Computed values

With r²SCAN, we obtain for a Zn atom (bonded to 4 O; 3.98 Å from the defect) at an O vacancy holding one H (charge +1; as H on metal; the missing O was bonded to 2 In and 1 Ga; nearest metals Ga at 1.8 Å, In at 2.3 Å, In at 2.7 Å, Zn at 3.2 Å and In at 3.5 Å) in low-density a-InGaZnO₄ model with ρ = 4.75 g·cm⁻³ (remark: not checked against measurements; a learned potential made the glass; without the cell's charged background, about 0.2 eV higher per unit of positive charge; with the core hole its sign may differ) an initial-state ΔBE(Zn 1s) vs. the Zn mean in the defect-free film of 0.40 eV and an initial-state Zn 1s core-level shift (CLS) from the same atom's binding energy in the pristine structure of 0.06 eV.